Simulation summary

r2SCAN+D3(BJ) gives a neutral Mg monovacancy (V_Mg) (site 2 of 2) in ordered Mg0.75Hg0.25S in #65 (32-atom cell, from the pure elements) an E_f of 5.21 eV.

hybrid DFT (HSE06) gives a neutral Ni monovacancy (V_Ni) (5-fold site) in ordered Ni2Ge0.5Si0.5 in #99 (24-atom cell, from the pure elements) (remark: doubtful: it includes the strain energy of another functional's geometry) an E_f of 1.32 eV.

mBEEF predicts that a neutral Al-on-P antisite defect (Al_P) in Ga2AlN2P in #44 (30-atom cell, from the pure elements) (remark: doubtful: it includes the strain energy of another functional's geometry) has an E_f of 3.05 eV.

PET-OMAD-S (machine-learned potential) gives a neutral Al self-interstitial (Al_i) in Ca2IrPt3Al4 in #115 (30-atom cell, from the pure elements) an E_f of 1.92 eV.

MS2 predicts that a neutral Mg-on-Ag antisite in MgAg2GeTe4 in I-42m (32-atom cell, from the pure elements) (remark: doubtful: it includes the strain energy of another functional's geometry) has an E_f of -1.25 eV.

DFT (PBEsol) gives a neutral Ca-on-Sb antisite defect (Ca_Sb) in Ca2BiSbO6 in #146 (40-atom cell, from the pure elements) an E_f of 0.34 eV.

DFT (PBEsol) gives a neutral O monovacancy (V_O) (site 1 of 4) in monazite-type anhydrous calcium sulfate in #14 (24-atom cell, from the pure elements) an E_f of 3.11 eV.

MACE-MPA-0 (machine-learned potential) gives a neutral Al monovacancy (V_Al) (10-fold site) in CaNi4Al8 in #12 (26-atom cell, from the pure elements) an E_f of 1.72 eV.

WC predicts that a neutral Sn-on-Si antisite defect (Sn_Si) in SnGeSi in #164 (24-atom cell, from the pure elements) (remark: doubtful: it includes the strain energy of another functional's geometry) has an E_f of 0.07 eV.

DFT (r2SCAN) predicts that a neutral Ge-on-Si antisite defect (Ge_Si) (next to 2 Ge, 4 Mo, 4 Ru and 4 Si) in Mo2Ru3Si3Ge2 in #10 (30-atom cell, from the pure elements) has an E_f of 0.65 eV.

DFT (LDA) gives a neutral Ni monovacancy (V_Ni) in Ru3CoNi2Al6 in #139 (24-atom cell, from the pure elements) (remark: doubtful: it includes the strain energy of another functional's geometry) an E_f of 2.05 eV.

DFT (r2SCAN) gives a neutral La-on-Zn antisite defect (La_Zn) in La3Zn2Ga in #65 (24-atom cell, from the pure elements) an E_f of 1.03 eV.